r2SCAN+U gives ZnMnP₂O₇ (P2₁/c, no. 14) a stiffness coefficient c11 of 228 GPa, a stiffness coefficient c12 of 107 GPa, a stiffness coefficient c13 of 77.5 GPa, a stiffness coefficient c22 of 213 GPa, a stiffness coefficient c23 of 79.4 GPa and a stiffness coefficient c33 of 162 GPa.
r²SCAN predicts that TlNpO₄ (C2/c, no. 15) has an energy offset between the first and second valence bands of 0.08 eV.
r2SCAN+rVV10 predicts that MgPuBr₆ (P3̄1m, no. 162) has a m*_DOS (electrons) of 16 m₀, a N_c at 300 K of 1.7e+21 cm⁻³, a separation between the lowest conduction band and the next one of the same spin of 0.32 eV, a m_h of 2.9 m₀, a hole density-of-states effective mass of 6.3 m₀ and a hole effective density of states (Nv) at 300 K of 4e+20 cm⁻³.
r²SCAN predicts that Ir₃Si₅ (P2₁/c, no. 14) has a stiffness coefficient c44 of 129 GPa, a stiffness coefficient c55 of 119 GPa, a stiffness coefficient c66 of 99.8 GPa, a stiffness coefficient c15 of -21.8 GPa, a stiffness coefficient c25 of -11.9 GPa and a stiffness coefficient c35 of 2.7 GPa.
r2SCAN shifted to the HSE06 gap gives ZnTiWO6 (P-31c) a n(0) of 2.31, a high-frequency relative permittivity of 5.36, an index of refraction at 589 nm of 2.40, a zero-frequency electronic birefringence Δn(0) of 0.189, a Δn(589 nm) of 0.206 and a constringence of 20.
r²SCAN predicts that Pt₂AlSn₄ (R3̄m, no. 166) has a DOS(E_F) (with SOC) of 0.23 per eV per atom.
r2SCAN+rVV10 shifted to the HSE06 gap predicts that SmHoNCl₃ (C2/m, no. 12) has a RI at 589 nm (vibration direction 24° from a) of 2.00, a principal index of refraction at λ = 589 nm with vibration direction 52° from c of 2.08 and a refractive index n_b at 589 nm of 2.08.
r²SCAN gives Nb₅Pd₄As₄ (I4/m, no. 87) an As 4p orbital occupancy per atom of 3.6 and a DOS-weighted average of E − E_F over occupied As 4p states of -5.02 eV.
r²SCAN gives MgNiRh2B (P4/mmm) a bare intraband plasma frequency ħω_p of 3.46 eV, a lowest plasmon energy of 16.15 eV, a plasmonic figure of merit −ε′/ε″ at 633 nm of 0.05, a solar absorptivity of the opaque material of 41 %, a luminous transmittance T_lum for a 10 nm thin film of 18 % and a bandwidth of hyperbolic dispersion of 0.00 eV.
r2SCAN+rVV10 predicts that Ca₃SbP (Pnma, no. 62) has an energy offset between the first and second valence bands of 0.00 eV.
r²SCAN predicts that Ba₂Pt₃AuGe₄ (P4̄m2, no. 115) has a 5d-projected local density of states at the Fermi level per eV per barium atom of 0.51, a 5d-projected local density of states at the Fermi level per eV per platinum atom of 0.31, a 5d-projected local density of states at the Fermi level per eV per gold atom of 0.16, a 4s-projected local density of states at the Fermi level per eV per germanium atom of 0.041 and a 4p-projected local density of states at the Fermi level per eV per germanium atom of 0.56.
r2SCAN+U+rVV10 predicts that CuFeCl₄ (P4̄2c, no. 112) has a formation energy of -0.9 eV atom⁻¹.
r²SCAN predicts that CaAgW₂O₈ (P1̄, no. 2) has an avg. Bader charge (Ag) of 1.09 e, an avg. Bader charge (Ca) of 1.67 e, an avg. Bader charge (W) of 3.08 e and an avg. Bader charge (O) of -1.12 e.
r2SCAN+rVV10 predicts that Re₂SCl₁₂ (P2₁/m, no. 11) has a formation energy of -0.7 eV atom⁻¹.
r²SCAN predicts that TaV5Ir2 (P-4m2) has a D(E_F) of 0.47 per eV per atom.
r2SCAN+rVV10 predicts that CsAgGa₂I₈ (P3̄, no. 147) has a closest Ga–I contact distance of 2.55 Å, a closest Ag–I contact distance of 3.02 Å and a closest Cs–I contact distance of 4.17 Å.